AuCuO2 (space group #14), temperature: 600, bands: hse06, carriers: electrons, doping: 19 / r2SCAN's bands fitted to HSE06's (with spin-orbit coupling) / SOC-included HSE06 gap of the input bands 1.19 eV
Ca5RhSm2 (space group #12) / GGA-PBEsol / formation energy per atom -0.16 eV atom⁻¹
FFeO (space group #11) / r2SCAN+U+rVV10 / volume 10.2 Å³ per atom
Al3Ru (space group #136) / r²SCAN / shear modulus G 73 GPa / E 183 GPa
Lu5In5Te8Se2 (space group R3m) / r²SCAN / calculated direct band gap 1.39 eV
PTa (space group #109) / r²SCAN / shear modulus G 128 GPa / E 320 GPa
NbMoCN (space group Pmm2) / GGA-PBEsol / shear modulus G 240 GPa / E 587 GPa
BaF2O3W (space group #14) / r²SCAN / bulk modulus K 46 GPa
Mo4ReSi3 (space group I4/mcm) / anisotropic Eliashberg theory in r2SCAN / r2SCAN superconducting critical temperature from the anisotropic Eliashberg equations 7.6 K
CoGePa (space group #216) / HSE06 / calculated direct band gap 1.49 eV
chalcopyrite As2MgSi / r2SCAN+rVV10 / volume 23.2 Å³ per atom
Ge2Nb (space group #70), (311) surface plane / r²SCAN / surface energy per unit area 1.27 J m-2
CaLaO2 (space group #141) / r²SCAN / formation energy per atom -3.01 eV atom⁻¹
MoSi2 (space group #70) / r²SCAN / density ρ 6.33 g/cm^3 / energy above the convex hull of competing phases 87 meV per atom / energy of cohesion 5.37 eV atom⁻¹ / N(E_F) 0.11 per eV per atom; vs observed: MoSi2 (I4/mmm): density = 6.3 g/cm³ (theoretical (full) density)
Be3Nb2Si (space group #166) / r²SCAN / density ρ 5.54 g/cm^3 / energy above the convex hull of competing phases -17 meV per atom / energy of cohesion 5.30 eV atom⁻¹ / N(E_F) 0.09 per eV per atom
Sb2SrTe4 (space group #166) / HSE06 / calculated direct band gap 0.79 eV
BaTe2O6 (space group Cmcm) / r2SCAN+rVV10 / density ρ 6.24 g/cm^3 / energy above the convex hull of competing phases -27 meV per atom / energy of cohesion 4.45 eV atom⁻¹
chalcopyrite BeP2Sn, temperature: 300, carriers: electrons, doping: 19 / AMSET in r2SCAN with spin-orbit coupling / AMSET-calculated electron mobility μ_e at 300 K 398 cm²/(V s) / AMSET-predicted Seebeck coefficient α at 300 K for 10¹⁹ cm⁻³ electron doping -273 μV/K / peak n-type thermoelectric power factor S²σ at 300 K from AMSET 29.9 μW/(cm K²)
GeHf2N4 (space group #227), (100) surface plane / r²SCAN / surface energy per unit area 1.63 J m-2
Hf4N4Sc (space group #87) / r²SCAN / bulk modulus K 222 GPa
B3NaSi (space group #166) / r²SCAN / shear modulus G 74 GPa / E 182 GPa
PtSnS4 (space group P-3m1) / r2SCAN+rVV10 / volume 21.0 Å³ per atom
Li2ZnTe2 (space group Fdd2) / r2SCAN+rVV10 / density ρ 4.48 g/cm^3 / energy above the convex hull of competing phases 68 meV per atom / energy of cohesion 2.84 eV atom⁻¹
LiMo2O6 (space group R3) / r2SCAN+rVV10 / density ρ 4.89 g/cm^3 / energy above the convex hull of competing phases 38 meV per atom / energy of cohesion 5.58 eV atom⁻¹ / N(E_F) 0.20 per eV per atom